Simulation summary

[r2SCAN] amorphous indium gallium zinc oxide with an atomic ratio of In:Ga:Zn = 2:1:3, Zn atom (bonded to 3 O; 3.65 Å from the defect) at an O vacancy (charge +2; the missing O was bonded to 2 Ga and 1 Zn; nearest metals Ga at 1.4 Å, Zn at 2.2 Å, Ga at 2.5 Å, Zn at 2.7 Å and Zn at 2.8 Å) (remark: such values missed their lab check; a learned potential made the glass; includes a lasting rearrangement of the glass): ⁶⁷Zn NMR quadrupolar coupling parameter C_Q = 53.7 MHz, electric-field-gradient (EFG) asymmetry η = 0.37
[LAK on r²SCAN geometries] amorphous Ga-Zn oxide (Ga:Zn = 1:5), Zn atom (bonded to 4 O; 2.86 Å from the defect) at interstitial H (charge +1; as a hydroxyl; nearest metals Zn at 2.4 Å, Zn at 2.5 Å, Zn at 2.6 Å, Zn at 2.8 Å and Zn at 2.8 Å) (remark: such values missed their lab check; a learned potential made the glass): ⁶⁷Zn NMR quadrupolar coupling parameter C_Q = 8.5 MHz